Computed values

Compound; Symmetry; Functional; Remark; Result; lab value
tetragonal LaFeN2; I-42d, tetragonal; r2SCAN linear response, mean field; -; Néel temperature in the mean-field approximation (linear response) 1512 K; -
cubic K2NaMoF6; Fm-3m, cubic; DFT-PBE; -; "ρ 3.20 g/cm³; formation energy ΔE_cp relative to the most competing phases 6 meV/atom; cohesive energy E_c 4.24 eV atom⁻¹"; density = 3.2 g/cm³ (elpasolite, powder)
Cs3GaICl5; F-43m; DFT-PBE; -; heat of formation -1.61 eV atom⁻¹; -
Er2Si2O7; C2/m; DFT-HSE06; 4f levels left out; calculated direct gap E_g^dir 6.71 eV; -
tetragonal LuAgSe2; I4_1md, tetragonal; r2SCAN+D4; -; ρ 7.81 g/cm³; LuAgSe2 (orthorhombic, AgErSe2 type, P212121): density = 7.64 g/cm³ (X-ray density)
Cs3As; Fm-3m; DFT-HSE06; -; calculated direct gap E_g^dir 1.77 eV; -
cubic LiMnPd2; Fm-3m, cubic; DFT-r2SCAN; -; "site magnetic moment (max.) 4.12 μ_B; μ_0M_s 0.96 T; unsigned degree of spin polarisation at E_F 5 %; lowest energy among non-FM spin configurations, referenced to FM 4 meV per magnetic atom"; -
monoclinic Ba(OH)2·H2O; Pm, monoclinic; r2SCAN+rVV10; -; "ρ 3.72 g/cm³; formation energy ΔE_cp relative to the most competing phases 56 meV/atom; cohesive energy E_c 4.12 eV atom⁻¹"; Ba(OH)2(H2O) (phase not stated): density = 3.743 g/cm³ (298 K)
monoclinic Ba3Fe2O6; Cm, monoclinic; DFT-r2SCAN; -; "ρ 4.77 g/cm³; formation energy ΔE_cp relative to the most competing phases 65 meV/atom; cohesive energy E_c 5.32 eV atom⁻¹"; -
tetragonal CoAuGa3; P4/nmm, tetragonal; DFT-r2SCAN; -; "site magnetic moment (max.) 0.87 μ_B; μ_0M_s 0.11 T; unsigned degree of spin polarisation at E_F 2 %; lowest energy among non-FM spin configurations, referenced to FM 11.1 meV per magnetic atom"; -
orthorhombic Cs2AuSb; Cmcm, orthorhombic; DFT-PBE; -; magnetization M 0.00 μB/atom; -
Eu2InN; Cmcm; DFT-r2SCAN; -; magnetization M 0.00 μB/atom; -